Within optB86b-vdW on r2SCAN geometries, a tantalum-on-silicon substitution in tetragonal MoSi2 in #139 (chemical potentials bounded by the elemental phases or spontaneous vacancy formation, competing compounds not considered) (remark: not checked against measurements; may not be converged with the cell's size) is found to have an E_sol(Ta), Mo-rich, μ_Ta = E_bulk(Ta) of 1.55 eV and an E_sol(Ta), Si-rich, μ_Ta = E_bulk(Ta) of 2.24 eV. Within DFT (r2SCAN), an O atom (of a hydroxyl; neighbours In at 2.19 Å (which has 6 O), In at 2.19 Å (6 O), In at 2.42 Å (3 O); H at 0.983 Å; 0.98 Å from the defect) at interstitial H (charge -1; as a hydroxyl; nearest metals In at 2.6 Å, In at 2.7 Å, Ga at 2.8 Å, In at 2.8 Å and In at 3.0 Å) in amorphous InGaZnO4 (cooled at 270 K/ps) (remark: such values missed their lab check; a learned potential made the glass; metals trap two of the electrons, and in HSE06 such forms are almost never as stable as charge +1; includes a lasting rearrangement of the glass) is found to have a ¹⁷O quadrupole coupling constant (C_Q) of -5.60 MHz and an EFG asymmetry parameter η of 0.79. Within ωB97M-V//ωB97X-D3(BJ), the gas-phase dissociation BCl2(OPh)⁻ → BCl2 + OPh⁻ (remark: not checked against measurements) is found to have an energy of dissociation at 0 K of 2.82 eV. Within transition-state theory on optB88-vdW//r2SCAN+rVV10, the reaction Ta(NtBu)(NMe2)3 → C10H26N4Ta* + H* (by C-H scission; Ta(NtBu)(NMe2)3 = (tert-butylimido)tris(dimethylamido)tantalum) at a full inhibitor layer of butanethiol (bound by BuSH → C4H9* + S* + ½ H2; 2.7 per nm²), less one molecule per cell, on clean tungsten (110) surface (1.48 nm² slab cell, gas phase at 10 Pa) (remark: not checked against measurements; an unconfirmed saddle; assumes that the H is carried off; the inhibitors move aside, over an unknown barrier; with estimated vibrations) is found to have a log10 of the site-normalized net reaction rate in s⁻¹ at 150 °C, with competing channels neglected of -3.0, a log10 of the site-normalized net reaction rate in s⁻¹ at 250 °C, with competing channels neglected of -3.7 and a log10 of the site-normalized net reaction rate in s⁻¹ at 350 °C, with competing channels neglected of -4.2.